r²SCAN molecular dynamics gives the recoil ejection of Hf from the surface of hydroxylated monoclinic HfO2(001), with 7.6 bridging OH per nm², then modified (OH replaced by F: 5.7 per nm²) (kick along the outward normal to the Hf atom, which has 4 Hf-O and 2 Hf-F bonds to the surface and lies 1.16 Å below the highest atom, 1.06 nm² cell at 0 K, one trajectory after a recoil of 21.52 eV, the departing fragment being the kicked atoms with any ligands that hung on them, less any that have broken away) (remark: may be off, as the trajectory didn't conserve energy well) a kinetic energy of the departing fragment along the normal (at 281.5 fs) of 2.58 eV, a kinetic energy of the departing fragment along the normal (at 310 fs) of 3.93 eV and a kinetic energy of the departing fragment along the normal (at 334 fs) of 4.15 eV.